Computed values

compound, space group, functional, result
cubic ZrO₂(110)/Ge₂ON₂(110) heterojunction, -, r2SCAN+rVV10 with HSE06 band edges, ΔEv (ZrO₂ relative to Ge₂ON₂) -0.725 eV; ΔEc (ZrO₂ relative to Ge₂ON₂) -0.189 eV
TiAlN₂(001) [rock salt (100)]/TiSi₂(111) [Fddd] junction, -, r2SCAN+rVV10, work of separation per unit area 1.90 J/m^2; shortest nearest-neighbour distance across the interface 1.93 Å; contact potential difference -2.92 eV
Sn₅O₂(PO₄)₂, "P-1, #2", derived from HSE06 and from an estimate of the branch point (r2SCAN), EBP − E_CBM (shifted) -2.119 eV
P3121 BiPO4(0001) on Fd-3m Si(111), -, r2SCAN+rVV10 with HSE06 band edges, ΔEv (BiPO₄ relative to Si) -2.66 eV; ΔEc (BiPO₄ relative to Si) 1.31 eV